Calculated properties

| crystal | space group | case | theory | remark | result |
|---|---|---|---|---|---|
| ordered In$_{0.2}$Ga$_{0.2}$Al$_{0.6}$N | Imm2 | neutral V$_{Al}$ defect (site 2 of 3), 50 atoms per supercell, pure elements as reference | r2SCAN meta-GGA | - | defect formation energy 9.21 eV |
| hexagonal delafossite ScCuO<sub>2</sub> | - | Ir<sub>Cu</sub> defect, 1 in every 8 substituted | MACE-MPA-0 (machine-learned potential) | - | substitution energy 2.53 eV |
| In4Ga2AlP7 | R3m | neutral Al-on-Ga antisite (site 1 of 2), 42-atom cell | r2SCAN meta-GGA | - | mean outward shift of the defect site's first shell of neighbours -0.002 Å; largest shift of a host atom 0.005 Å |
| Mg2La3B | P2/m | - | r2SCAN meta-GGA | - | volume 29.2 Å³/atom |
| Ga<sub>6</sub>AlAs<sub>7</sub> | R3, no. 146 | Va<sub>As</sub><sup>0</sup> defect (site 1 of 3), simulation box of 42 atoms | r²SCAN+rVV10 | doubtful | net spin moment of the cell 0.500 μB; largest spin moment on one atom 0.051 μB |
| In<sub>3</sub>Al<sub>5</sub>PAs<sub>7</sub> | Pm, no. 6 | Va<sub>In</sub><sup>0</sup> defect (site 2 of 3), simulation box of 32 atoms | HSE06 hybrid DFT | - | calculated widest gap near the Fermi level 0.997 eV; calculated gap between filled and empty levels 0.000 eV |
| LiSr<sub>2</sub>RuO<sub>6</sub> | Fm-3m, no. 225 | Va<sub>Ru</sub><sup>0</sup> defect, simulation box of 40 atoms | r2SCAN meta-GGA | - | mean outward shift of the defect site's first shell of neighbours 0.082 Å; largest shift of a host atom 0.250 Å |
| Rb<sub>2</sub>LiVBr<sub>6</sub> | P-3m1, no. 164 | Va<sub>Rb</sub><sup>0</sup> defect, simulation box of 30 atoms | HISS | - | net spin moment of the cell 5.093 μB; largest spin moment on one atom 1.911 μB |
| BaZrSiO<sub>5</sub> | C2/c, no. 15 | Lu<sub>Ba</sub> defect, 1 in every 4 substituted | DFT (PBEsol) | - | net spin moment of the cell 1 μB; largest spin moment on one atom 0.163 μB |
| Tl<sub>4</sub>CdHgSe<sub>4</sub> | P2/m, no. 10 | - | r2SCAN meta-GGA | - | elastic Debye temperature 84.78 K |
| RbNaCuP | P2<sub>1</sub>/m, no. 11 | - | DFT (PBEsol) | - | bulk modulus 19 GPa |
| Mg<sub>3</sub>TaPd<sub>4</sub> | P4/mmm, no. 123 | (110) face, 10.3 Å thick | MACE-MPA-0 (machine-learned potential) | - | surface energy 1.33 J/m2 |
| Si<sub>5</sub>C<sub>2</sub>Sn<sub>3</sub> | Cm, no. 8 | Sn<sub>Si</sub><sup>0</sup> defect (next to 3 Si and 1 Sn), 30-atom cell, μ<sub>i</sub> = μ<sub>i</sub>(pure element) | r2SCAN meta-GGA | - | defect formation energy 0.45 eV |
| SrH<sub>4</sub>N<sub>2</sub> | I4<sub>1</sub>/amd, no. 141 | (110) face, 5.8 Å thick | DFT (PBEsol) | - | surface energy 0.35 J/m2 |
| CaPtSn | P-62m, no. 189 | (10-10) face, 12.7 Å thick | PET-OMat-S (machine-learned potential) | - | surface energy 0.84 J/m2 |
| TiPt<sub>2</sub>Al | P4/mmm, no. 123 | (110) face, 4.0 Å thick | HSE06 hybrid DFT | - | work function 4.47 eV |
| KNi<sub>2</sub>TeSe | Cmcm, no. 63 | - | LAK | doubtful: it includes the strain energy of another functional's geometry | energy of formation -0.47 eV/atom |
| Mo12Co3Ir | Fm-3 | - | PET-OMat-S (machine-learned potential) | - | energy of formation 0.02 eV/atom |
| LaRhPdIn<sub>2</sub> | P4/nmm, no. 129 | (100) face, 9.1 Å thick | DFT (PBEsol) | - | surface energy 0.92 J/m2 |
| TiW<sub>2</sub> | I4/mmm, no. 139 | (001) face, 19.0 Å thick | r²SCAN+SOC | - | density of states within about 0.2 eV of the Fermi level 1.050 states/eV per atom |
| SrLaPt<sub>2</sub>P<sub>2</sub> | P6<sub>3</sub>/mmc, no. 194 | Pt<sub>i</sub><sup>0</sup> defect, 48-atom cell, μ<sub>i</sub> = μ<sub>i</sub>(pure element) | r2SCAN meta-GGA | - | defect formation energy 1.04 eV |
| Sr<sub>2</sub>Cu<sub>3</sub>O<sub>5</sub> | Cmmm, no. 65 | Co<sub>Cu</sub> defect (site 1 of 2), 1 in every 12 substituted | HSE06 hybrid DFT | - | largest spin moment on one atom 2.546 μB |
| Mg<sub>3</sub>La<sub>3</sub>PdIn<sub>2</sub> | - | (10-10)-cut slab, ~13 Å thick, indexed on the ordered crystal's axes, outermost In replaced by Al | HSE06 hybrid DFT | - | work function 2.92 eV |
| Zr2Sb | I4/mmm | neutral Zr vacancy (8-fold site), 30-atom cell | DFT-LDA | - | density of states within about 0.4 eV of the Fermi level 0.771 states/eV per atom |